amorphous HfO₂ with 6.7 OH/nm², reaction O-H* + Ru(acac)3 → O-Ru(acac)2* + Hacac (Ru(acac)3 = tris(acetylacetonato)ruthenium), 2.39 nm² supercell by HSE06-D3(BJ)//r2SCAN+rVV10 (remark: r2SCAN+rVV10 missed its lab check on barriers; one patch of a glass that a learned potential made) → activation barrier (from the adsorbed state) 1.51 eV, transition-state energy (relative to the separated reactants) -0.34 eV
TiN (100), bare, reaction C2H2N3* + H2 → triazole + H* at a full inhibitor layer of 1,2,4-triazole (bound by triazole → C2H2N3* + ½ H2; 5.6 per nm²), 1.78 nm² supercell by rev-vdW-DF2//r2SCAN+rVV10 (remark: r2SCAN+rVV10 missed its lab check on layers' densities and losses) → reaction energy (from the separated reactants to the adsorbed products) 0.77 eV, reaction energy (from the separated reactants to the separated products) 1.84 eV, desorption energy of the gaseous product 1.06 eV
clean W(110) surface, tricarbonyl(trimethylenemethane)ruthenium adsorbed on a full inhibitor layer of aniline (bound by aniline → C6H6N* + ½ H2; 2.7 per nm²), A = 1.48 nm², P = 10 Pa by transition-state theory on rev-vdW-DF2//r2SCAN+rVV10 (remark: not checked against measurements; with estimated vibrations) → log10 of the equilibrium fractional coverage by the intact molecule, ignoring reactions (250 °C) -8.6
clean Cu(111) surface, reaction C8H18O3P* + H2O → OctPO3H2 + OH* at a full inhibitor layer of octylphosphonic acid (bound by OctPO3H2 → PC8H18O3* + ½ H2; 5.4 per nm²), A = 1.48 nm², P = 10 Pa by transition-state theory on optB88-vdW//r2SCAN+rVV10 (remark: r2SCAN+rVV10 missed its lab check on layers' densities and losses; a higher saddle may lie on the way; an unconfirmed saddle; includes a rearrangement of the surface; other bonds change too; with estimated vibrations) → log10 of the net rate per site in s⁻¹, ignoring competing reactions (150 °C) -12.1, log10 of the net rate per site in s⁻¹, ignoring competing reactions (250 °C) -7.7, log10 of the net rate per site in s⁻¹, ignoring competing reactions (350 °C) -4.8, log10 of the net rate per site in s⁻¹, ignoring competing reactions (450 °C) -3.5
amorphous SiO₂ with 4.1 OH/nm², reaction [C6H6O3P]* + Ru(tmm)(CO)3 → [C6H6O3P]Ru(tmm)(CO)2* + CO (Ru(tmm)(CO)3 = tricarbonyl(trimethylenemethane)ruthenium) at a full inhibitor layer of phenylphosphonic acid (bound by PhPO3H2 + OH* → PC6H6O3* + H2O; 3.4 per nm²), less one molecule per cell,, 1.45 nm² supercell by HSE06-D3(BJ)//r2SCAN+rVV10 (remark: not checked against measurements; an unconfirmed saddle; one patch of a glass that a learned potential made; the slab has a lower form) → transition-state energy (relative to the separated reactants) 0.95 eV, activation barrier (from the adsorbed state) 1.82 eV
bare Ru(0001), bis(ethylcyclopentadienyl)ruthenium adsorbed on a full inhibitor layer of phenol (bound by phenol → C6H5O* + ½ H2; 2.5 per nm²), 1.57 nm² cell by r2SCAN+rVV10 → shortest distance from the molecule's H to an inhibitor's O 2.24 Å, height of the precursor's Ru above the undisturbed layer's top heavy atom 3.8 Å, net Bader charge of the adsorbed molecule 0.00 e